formula & symmetry & case & functional & energy relative to the unstrained structure [meV/atom] & uniaxial tensile stress (negative in compression) [GPa] \\
\hline
Ba$_{3}$O$_{9}$Ti$_{2}$Zr & Pmm2 & +1% [001] uniaxial strain & PBEsol & 0.526 & 1.487 \\